Calculated properties

1. K8Ag8Mg8HfSn7O32 (space group P1), Pd on Ag's site: r2SCAN+rVV10, against HSE06's band edges defect's deepest level, from the nearer band edge 0.96 eV, defect's donor level, below the conduction-band bottom 2.05 eV, defect's acceptor level, above the valence-band top 1.98 eV, defect's classical barrier to capture 2.10 eV, peak energy of the acceptor's emission 1.65 eV
2. Li2Ag8Be5Ge4SiS20 (space group C2), Ga_Ge defect: r2SCAN, against HSE06's band edges defect's deepest level, from the nearer band edge 0.19 eV, dopant acceptor level above the valence-band top 0.19 eV
3. white P (space group P-1), H_i defect: r2SCAN+rVV10, against HSE06's band edges defect's deepest level, from the nearer band edge 1.53 eV, defect's donor level, below the conduction-band bottom 2.22 eV, defect's acceptor level, above the valence-band top 2.50 eV, formation energy of interstitial H⁺ at the valence-band top 0.31 eV
4. Li2ZrO3 (space group Cmcm), Va_O defect: r2SCAN, against HSE06's band edges defect's deepest level, from the nearer band edge 0.80 eV
5. CuHg2Be2GaTe6 (space group P21), H_i defect: r2SCAN+rVV10, against HSE06's band edges defect's deepest level, from the nearer band edge 0.37 eV, defect's donor level, below the conduction-band bottom 1.06 eV, defect's acceptor level, above the valence-band top 0.37 eV, formation energy of interstitial H⁺ at the valence-band top 1.41 eV
6. Be2GaAlSbAsTe2 (space group P21), H_i defect: r2SCAN+rVV10, against HSE06's band edges defect's deepest level, from the nearer band edge 0.45 eV, defect's donor level, below the conduction-band bottom 1.29 eV, defect's acceptor level, above the valence-band top 0.45 eV, formation energy of interstitial H⁺ at the valence-band top 1.36 eV
7. 2H-MoSe2, H_i defect: r2SCAN+rVV10, against HSE06's band edges defect's deepest level, from the nearer band edge 0.49 eV, defect's donor level, below the conduction-band bottom 0.49 eV, formation energy of interstitial H⁺ at the valence-band top 0.96 eV
8. Ag2CdSiTe3Se (space group Cm), Sb_Te defect: r2SCAN+rVV10, against HSE06's band edges defect's deepest level, from the nearer band edge 0.48 eV, dopant acceptor level above the valence-band top 0.48 eV
9. CrO3 (space group Ama2), P_Cr defect: r2SCAN+rVV10, against HSE06's band edges defect's deepest level, from the nearer band edge 1.23 eV, defect's donor level, below the conduction-band bottom 2.18 eV, defect's classical barrier to capture 0.80 eV
10. Ga10Si2O19 (space group Cmc21), F_i defect: r2SCAN, against HSE06's band edges defect's deepest level, from the nearer band edge 1.50 eV, defect's acceptor level, above the valence-band top 1.50 eV
11. Cd4ZnBe3S8 (space group Pc), Na_Cd defect: r2SCAN+rVV10, against HSE06's band edges defect's deepest level, from the nearer band edge 0.45 eV, dopant acceptor level above the valence-band top 0.45 eV
12. In2TeS4 (space group I4/m), interstitial H: r2SCAN+rVV10, against HSE06's band edges defect's deepest level, from the nearer band edge 0.90 eV, defect's donor level, below the conduction-band bottom 0.90 eV, defect's acceptor level, above the valence-band top 1.49 eV, formation energy of interstitial H⁺ at the valence-band top -0.05 eV
13. Ga4GeSb2Se (space group I-42m), Zn on Ga's site: r2SCAN+rVV10, against HSE06's band edges defect's deepest level, from the nearer band edge 0.07 eV, Zn's acceptor level above the valence-band top 0.07 eV
14. Cd2ZnTe3 (space group Cc), Na_Cd defect: a hydrogen-like model (on r2SCAN+rVV10's band mass) (remark: a hydrogen-like estimate) defect's deepest level, from the nearer band edge 0.05 eV, defect's acceptor level, above the valence-band top 0.05 eV
15. SnGe3(SeO3)8 (space group P21/c), As_Se defect: r2SCAN+rVV10, against HSE06's band edges defect's deepest level, from the nearer band edge 2.48 eV, defect's acceptor level, above the valence-band top 2.62 eV
16. ZnBe2Te3 (space group Cc), Cu_Be defect: r2SCAN, against HSE06's band edges defect's deepest level, from the nearer band edge 0.32 eV, Cu's acceptor level above the valence-band top 0.32 eV
17. Sn2TeI2 (space group Pnma), H_i defect: r2SCAN+rVV10, against HSE06's band edges defect's deepest level, from the nearer band edge 0.53 eV, defect's donor level, below the conduction-band bottom 1.11 eV, defect's acceptor level, above the valence-band top 0.53 eV, formation energy of interstitial H⁺ at the valence-band top 0.99 eV
18. SnSe (space group Cmcm), interstitial H: r2SCAN+rVV10, against HSE06's band edges defect's deepest level, from the nearer band edge 0.10 eV, defect's donor level, below the conduction-band bottom 0.10 eV, formation energy of interstitial H⁺ at the valence-band top 1.42 eV
19. HgBeTe2 (space group P42/m), H_i defect: r2SCAN+rVV10, against HSE06's band edges defect's deepest level, from the nearer band edge 0.72 eV, defect's donor level, below the conduction-band bottom 1.36 eV, defect's acceptor level, above the valence-band top 0.72 eV
20. zinc-blende BeSe, As_Se defect: r2SCAN+rVV10, against HSE06's band edges defect's deepest level, from the nearer band edge 1.16 eV, defect's acceptor level, above the valence-band top 1.16 eV, defect's classical barrier to capture 1.93 eV, peak energy of the acceptor's emission 1.86 eV
21. ZnAlAsS (space group R3m), Be_Al defect: r2SCAN, against HSE06's band edges defect's deepest level, from the nearer band edge 0.14 eV, defect's acceptor level, above the valence-band top 0.14 eV
22. high-temperature GeSe2, H_i defect: r2SCAN+rVV10, against HSE06's band edges defect's deepest level, from the nearer band edge 1.02 eV, defect's donor level, below the conduction-band bottom 1.02 eV, formation energy of interstitial H⁺ at the valence-band top 0.23 eV
23. wurtzite CdSe, Ag_Cd defect: r2SCAN, against HSE06's band edges defect's deepest level, from the nearer band edge 0.65 eV, Ag's acceptor level above the valence-band top 0.65 eV
24. C3S2 (space group Cmce), H_i defect: r2SCAN+rVV10, against HSE06's band edges defect's deepest level, from the nearer band edge 1.20 eV, defect's donor level, below the conduction-band bottom 1.23 eV, defect's acceptor level, above the valence-band top 1.65 eV, formation energy of interstitial H⁺ at the valence-band top 0.36 eV
25. AgZnInTe3 (space group Cm), H_i defect: r2SCAN+rVV10, against HSE06's band edges defect's deepest level, from the nearer band edge 0.45 eV, defect's donor level, below the conduction-band bottom 0.45 eV, defect's acceptor level, above the valence-band top 0.57 eV, formation energy of interstitial H⁺ at the valence-band top 1.23 eV
26. AlGeP (space group P3m1), Si_P defect: a hydrogen-like model (on r2SCAN's band mass) (remark: a hydrogen-like estimate) defect's deepest level, from the nearer band edge 0.04 eV, dopant acceptor level above the valence-band top 0.04 eV
27. NaAgSnTe2 (space group Pnma), H_i defect: r2SCAN+rVV10, against HSE06's band edges defect's deepest level, from the nearer band edge 0.29 eV, defect's donor level, below the conduction-band bottom 0.62 eV, defect's acceptor level, above the valence-band top 0.29 eV, formation energy of interstitial H⁺ at the valence-band top 1.52 eV
28. Th2TiO6 (space group C2/c), Va_O defect: r2SCAN, against HSE06's band edges defect's deepest level, from the nearer band edge 1.56 eV
29. Y3Si6N11 (space group P4bm), B_Si defect: r2SCAN, against HSE06's band edges defect's deepest level, from the nearer band edge 0.77 eV, defect's acceptor level, above the valence-band top 0.77 eV
30. Ra2InPaO6 (space group P4/mmm), K_Ra defect: r2SCAN, against HSE06's band edges defect's deepest level, from the nearer band edge 0.34 eV, dopant acceptor level above the valence-band top 0.34 eV
31. Zn3Se2S (space group Cc), Li_Zn defect: a hydrogen-like model (on r2SCAN+rVV10's band mass) (remark: a hydrogen-like estimate) defect's deepest level, from the nearer band edge 0.09 eV, dopant acceptor level above the valence-band top 0.09 eV
32. BeI2 (space group Ibam), Li_Be defect: r2SCAN+rVV10, against HSE06's band edges defect's deepest level, from the nearer band edge 1.28 eV, dopant acceptor level above the valence-band top 1.28 eV